Computed values

Li3Sn (space group Fm-3m), (331) surface by DFT-r2SCAN (remark: perhaps lowered by a distortion) -> surface energy per unit area 0.66 J m-2
GaTi2Sn8TaO16 (space group #21), (100)-oriented surface by r²SCAN+U -> surface energy per unit area 0.28 J m-2
ZrGa2 (space group P63/mmc), (10-13) surface by DFT-r2SCAN -> surface energy per unit area 1.44 J m-2
LaNiRu (space group Imma), (110) surface, no spin by DFT-PBEsol (remark: perhaps lowered by a distortion) -> surface energy per unit area 1.60 J m-2
IrSiTe (space group #43), (110)-oriented surface by r²SCAN+rVV10 -> surface energy per unit area 1.37 J m-2
Cu3HfTa3O12 (space group #13), (100)-oriented surface by DFT-r2SCAN -> surface energy per unit area 1.17 J m-2
In7Ga8Al16IrO48 (space group #1), (101)-oriented surface by DFT-r2SCAN -> surface energy per unit area 0.55 J m-2
calcium indium oxide (space group #227), (331)-oriented surface by DFT-r2SCAN (remark: may be polar) -> surface energy per unit area 1.44 J m-2
CaPa2CO4 (space group R-3m), (11-26) surface by DFT-r2SCAN -> surface energy per unit area 1.09 J m-2
Sc2GaSi2 (space group #127), (100)-oriented surface by DFT-r2SCAN -> surface energy per unit area 1.17 J m-2
HgCdTa2O7 (space group Imma), (110) surface by DFT-r2SCAN -> surface energy per unit area 1.30 J m-2
Lu2InSi2 (space group Pbam), (100) surface by DFT-r2SCAN -> surface energy per unit area 1.02 J m-2
Zn23Be8PtTe32 (space group #111), (110)-oriented surface by DFT-r2SCAN -> surface energy per unit area 0.33 J m-2
K4AgBiSe (space group Imma), (100) surface by r²SCAN+rVV10 -> surface energy per unit area 0.33 J m-2
CaNb2Se4 (space group #57), (010)-oriented surface by r²SCAN+rVV10 -> surface energy per unit area 0.89 J m-2
Ac2FeAlO6 (space group #148), (10-14)-oriented surface by r²SCAN+U -> surface energy per unit area 1.37 J m-2
CuBe2GaTe4 (space group #82), (103)-oriented surface by r²SCAN+rVV10 -> surface energy per unit area 0.65 J m-2
BiSiBO5 (space group #144), (11-20)-oriented surface by DFT-r2SCAN (remark: may be polar) -> surface energy per unit area 0.70 J m-2
Hf2C (space group #136), (310)-oriented surface by DFT-r2SCAN -> surface energy per unit area 2.32 J m-2
LaAuAl3 (space group #107), (110)-oriented surface by DFT-r2SCAN -> surface energy per unit area 1.35 J m-2
Cs2Sc3O2N2 (space group #11), (001)-oriented surface by r²SCAN+rVV10 -> surface energy per unit area 0.07 J m-2
Ho2InGe2 (space group #127), (201)-oriented surface by DFT-r2SCAN -> surface energy per unit area 0.94 J m-2
ThGeS4 (space group I41/a), (112) surface by r²SCAN+rVV10 -> surface energy per unit area 0.54 J m-2
LuSc2Ge3 (space group #63), (103)-oriented surface by DFT-r2SCAN -> surface energy per unit area 1.09 J m-2
TlAgZnSiS4 (space group #82), (101)-oriented surface by r²SCAN+rVV10 -> surface energy per unit area 0.38 J m-2
Pb2ZrO6 (space group #136), (100)-oriented surface by DFT-r2SCAN -> surface energy per unit area 1.08 J m-2
MgNi3N (space group Pm-3m), (111) surface, no spin by DFT-r2SCAN -> surface energy per unit area 1.60 J m-2
LiMg2Al9Sb8Te4 (space group #23), (010)-oriented surface by r²SCAN+rVV10 -> surface energy per unit area 0.71 J m-2
Ir3CuGa6 (space group #156), (01-11)-oriented surface by DFT-r2SCAN -> surface energy per unit area 1.15 J m-2
Sc3MgN (space group Pm-3m), (110) surface by r²SCAN+rVV10 -> surface energy per unit area 1.99 J m-2
Zr2Pt2N (space group P-3m1), (01-13) surface by DFT-r2SCAN -> surface energy per unit area 1.32 J m-2
ZrCu4Zn (space group #216), (331)-oriented surface by DFT-r2SCAN -> surface energy per unit area 1.91 J m-2